H_i point defect near the interface of a-Hf0.5Zr0.5O2 on a-SiO2, depth of 0.1 Å in amorphous Hf0.5Zr0.5O2 from interface 1, 1 O neighbor(s) in charge state +1, 1 Hf neighbor(s) in charge state -1 by HSE (remark: one site in one model; one charge is only metastable; its depth differs with its charge; this method missed its lab check) => +1/0 CTL referenced to the VBM of amorphous Hf0.5Zr0.5O2 5.45 eV, CTL (+1/0) depth below the a-Hf0.5Zr0.5O2 CBM -0.14 eV, +1/0 CTL referenced to the VBM of amorphous SiO2 6.23 eV, CTL (+1/0) depth below the a-SiO2 CBM 1.25 eV